First-principles data

At the DFT-LDA level, Cr11Mo5 (Pm) shows a ΔHf of 0.10 eV/atom.
According to r2SCAN meta-GGA, K2SrS2O8 (C2) has a ΔHf of -2.23 eV/atom.
According to HSE06+D3, Pb2SrO3 (Pnma) has a ΔHf of -1.67 eV/atom.
According to HSE06 hybrid DFT, cubic double perovskite WMgBa2O6 has a ΔHf of -2.79 eV/atom.
According to r2SCAN meta-GGA, tetragonal Fe3B (I-4) has a ΔHf of -0.15 eV/atom.
According to r²SCAN+U, CoBaF6 (R-3m) has a ΔHf of -2.80 eV/atom.
At the r2SCAN meta-GGA level, Ca4GeN4 (P2_1/c) shows a ΔHf of -0.99 eV/atom.
At the r2SCAN meta-GGA level, Zr3In (Pm-3m) shows a ΔHf of -0.30 eV/atom.
At the r2SCAN meta-GGA level, Ce2CO (I4_1/amd) shows a ΔHf of -1.76 eV/atom.
According to r2SCAN meta-GGA, Ca3Ge9B36C (R3m) has a ΔHf of -0.23 eV/atom.
At the r²SCAN+rVV10 level, SnSc2Te4 (C2/m) shows a ΔHf of -1.08 eV/atom.
At the HSE06 hybrid DFT level, Tm2CaO4 (Fd-3m) shows a ΔHf of -3.54 eV/atom.
At the r²SCAN+U level, V4Mn3GdO12 (Im-3) shows a ΔHf of -2.55 eV/atom.
According to r²SCAN+U, A-site-ordered perovskite Cr4Cu3LaO12 has a ΔHf of -2.02 eV/atom.
According to r²SCAN+U, CdV2O10P2 (Fdd2) has a ΔHf of -2.40 eV/atom.
According to r2SCAN meta-GGA, NdGeSi (Imma) has a ΔHf of -0.65 eV/atom.